Computed values

a-In–Ga–Zn–O with cation ratio In:Ga:Zn = 1:3:2, hydroxyl's O at interstitial H (charge +1) by LAK with a full core hole on r2SCAN geometries (remark: such values missed their lab check; a learned potential made the glass) => onset energy E<sub>onset</sub> of the O K absorption edge at 0.25 Mb (average of 16 site values, 1 eV broadening, calibrated against the measured ZnO peak) 533.59 eV, lowest site-resolved O K-edge NEXAFS onset (16 sites, threshold of 0.25 Mb, spectra broadened by 1 eV and calibrated to the experimental peak of ZnO) 533.10 eV, oxygen K-edge X-ray absorption threshold, highest of 16 sites, taken where the cross section reaches 0.25 Mb with 1 eV broadening and calibration against the measured peak of ZnO 534.34 eV, 1σ dispersion in the onset position of the oxygen K absorption edge over 16 sites 0.42 eV, center of gravity of the O K-edge absorption from 528 to 548 eV (mean of 16 sites, 1 eV broadening, energy scale calibrated to the measured ZnO peak) 539.42 eV, lowest O K-edge XAS centroid among 16 sites (528–548 eV window, 1 eV broadening, aligned to the experimental peak of ZnO) 539.04 eV
Si<sub>3</sub>H<sub>8</sub> on Si-terminated CoSi<sub>2</sub>(111) with a preadsorbed CH<sub>2</sub>CHCH<sub>2</sub> density of 6.3 × 10¹⁴ cm⁻², 1.12 nm² cell by optB88-vdW//rev-vdW-DF2 (remark: the same calculation in rev-vdW-DF2 missed its lab check on clean surfaces; the surface itself rearranges; the search may have missed a lower arrangement of the layer) => adsorption energy ΔE<sub>ads</sub> (exothermic negative) -0.64 eV, change in adsorption energy relative to the clean surface (positive = weaker binding) -0.01 eV
NaTl-type LiZn in Fd-3m, r2SCAN structure by LAK => mean Fermi velocity v<sub>F</sub> 11.6 ×10⁵ m/s
CHC(ads) → CH(ads) + C(ads) on mixed-terminated (Al/Ir) IrAl(110) by RPBE//rev-vdW-DF2 => activation energy (E<sub>a</sub>) relative to the adsorbed reactant state 2.31 eV
graphite(0001), one impact of a neutral 42 eV Ar atom, incident along the normal, on a line that passes 0.70 Å from C at the top and 0.72 Å from C at the top, slab at 0 K, depths below the host's highest atom, negative above it by r2SCAN molecular dynamics (remark: one trajectory, not a mean) => projectile–nearest-atom separation at 63.3 fs 2.35 Å, projectile–nearest-atom separation at 84.9 fs 2.41 Å, projectile–nearest-atom separation at 97.4 fs 2.80 Å, projectile–nearest-atom separation at 108.5 fs 3.02 Å, projectile–nearest-atom separation at 119.3 fs 3.35 Å, projectile–nearest-atom separation at 130.5 fs 3.72 Å
the gas-phase ligand exchange Ga(CH3)3 + BCl3 → Ga(CH3)2Cl + BCl2CH3 by transition-state theory with Eckart tunneling on PW6B95-D3(BJ)//ωB97X-D3(BJ) (remark: not checked against measurements) => decadic logarithm of the reaction rate constant in cm³ per molecule per second at 100 °C in the high-pressure limit -18.2, decadic logarithm of the reaction rate constant in cm³ per molecule per second at 200 °C in the high-pressure limit -17.4, decadic logarithm of the reaction rate constant in cm³ per molecule per second at 300 °C in the high-pressure limit -16.9, decadic logarithm of the reaction rate constant in cm³ per molecule per second at 400 °C in the high-pressure limit -16.5
Ru(0001) (clean surface), reaction [C6H5N]H* + RuCp2 → [C6H5N]Ru(C5H5)* + CpH (RuCp2 = bis(cyclopentadienyl)ruthenium) at a full inhibitor layer of aniline (bound by aniline → C6H6N* + ½ H2; 1.9 per nm²), 1.57 nm² cell by optB88-vdW//r2SCAN+rVV10 (remark: not checked against measurements) => apparent barrier (transition state vs. separated reactants) 1.57 eV, activation barrier from the adsorbed state 2.54 eV, reaction energy before product desorption, relative to the separated reactants 0.77 eV, ΔE<sub>r</sub> for non-interacting reactants going to non-interacting products -0.18 eV
an isolated pair of neutral Cl and Lu atoms, lowest electronic state found, head-on collision, by centre-of-mass energy by scalar-relativistic r2SCAN (remark: not checked against measurements) => closest-approach distance at 1000 eV 0.581 Å, closest-approach distance at 3000 eV 0.4121 Å
H<sub>2</sub>SO<sub>4</sub>-assisted hydrolysis of the Si–O bond in the SiO<sub>2</sub> cluster model Si(OSiH<sub>3</sub>)<sub>2</sub>F-OSiH<sub>3</sub> in aqueous solution, 3 further explicit waters, etchant at 1 mol/L, its parts already together, associative path by LC-ωPBE-D3(BJ)/SMD//B3LYP-D4 (remark: this method missed its lab check) => activation free energy at 25 °C (largest rise from the reactants or any earlier minimum) 68.8 kJ mol⁻¹, lg(k/s⁻¹) per bond from Eyring theory at 25 °C and c(preassociated etchant) = 1 mol/L 0.7
non-crystalline SiCN hydrogenated to 39 at.% H (cell formula Si<sub>36</sub>N<sub>22</sub>C<sub>28</sub>H<sub>54</sub>), reaction Si-CH3 + HCl → Si-Cl + CH4 of one molecule with one Si-CH3 bond, at one 1.87 Å bond picked as typical, with the attacked Si bonded to 1 H and 3 C, and the leaving C to 3 H and 1 Si at angles of 105°, 113° and 114° to the bond by PBE0-D3(BJ) on r2SCAN+rVV10 geometries (remark: the glass is a bond-switching model; the highest of 2 saddles; a higher saddle may lie on the way) => computed transition-state band gap at Γ 5.13 eV
β-Si3N4(0001) with 6.0 NH2 and 6.0 NH per nm², band of the N-H stretch of weakly hydrogen-bonded NH bonded to Hf and Si (one mode per cell) at the reacting site after the step N-H* + Hf(NEtMe)4 → N-Hf(NEtMe)3* + HNEtMe, 1.5 nm² cell by GGA-PBEsol (remark: not checked against measurements; the product may have lower forms; rough, from few k-points) => sum of the two in-plane components of the infrared intensity per cell 93 km/mol
a-In–Ga–Zn–O with cation ratio In:Ga:Zn = 4:1:1, In atom (bonded to 6 O at 2.12 to 2.61 Å), defect-free, quenched sample 3 by HSE06 on r2SCAN geometries (remark: such values missed their lab check, which had only other elements; a learned potential made the glass; the sign means little, as η is near 1) => C_Q (e²qQ/h) of ¹¹⁵In -162 MHz
bare W(110), reaction [C4H10O3P]H* + Hf(NEtMe)4 → [C4H10O3P]Hf(NEtMe)3* + HNEtMe (Hf(NEtMe)4 = tetrakis(ethylmethylamido)hafnium) at a full inhibitor layer of butylphosphonic acid (bound by BuPO3H2 → PC4H10O3* + ½ H2; 5.4 per nm²), less one molecule per cell,, 1.48 nm² cell, gas at 10 Pa by transition-state theory on r2SCAN+rVV10 (remark: not checked against measurements; a chelated product may be lower; a higher saddle may lie on the way; a product has no bond to the surface, and might desorb; an unconfirmed saddle; the reference layer relaxed to a lower form; the separated products may be too high; with estimated vibrations) => log10 of the net rate per site in s⁻¹ at 150 °C, for this reaction in the absence of competing ones -9.8, log10 of the net rate per site in s⁻¹ at 250 °C, for this reaction in the absence of competing ones -9.3, log10 of the net rate per site in s⁻¹ at 350 °C, for this reaction in the absence of competing ones -9.0
pristine (100) surface of TiN, MoO2Cl2 adsorbed on a full inhibitor layer of butanal (bound by butanal → C4H7O* + ½ H2; 5.6 per nm²), 1.78 nm² cell, gas at 10 Pa by transition-state theory on r2SCAN+rVV10 (remark: not checked against measurements; it binds more strongly between the inhibitors; rates may be too high at low temperature; with estimated vibrations) => log10 of the fractional coverage of physisorbed or chemisorbed intact molecules in equilibrium with the gas at 400 °C, not counting reactions -8.9
elemental silicon (Si) in Fd-3m, #227, Zr substituting for Si at an extrinsic stacking fault (ESF) on (111), charge 0 by r2SCAN (VASP) => Q<sub>Bader</sub>(Zr), site nearest the fault plane 1.3 e, closest zirconium–silicon contact at the position nearest the plane of the fault 2.557 Å, off-site shift Δr(Zr) at the site closest to the fault 1.02 Å, Q<sub>Bader</sub>(Zr), far from the fault 1.4 e, minimum Zr–Si distance far from the fault plane 2.546 Å, off-center displacement of Zr far from the fault 0.89 Å
CH<sub>3</sub>CH<sub>2</sub>C(O)CCHCCHCH on Mo(110) by rev-vdW-DF2 => net QTAIM charge on the adsorbate -2.65 e, adsorption-induced work function change at a coverage of one adsorbate per 1.12 nm² -0.61 eV, harmonic ν<sub>max</sub> of the adsorbate 3019 cm-1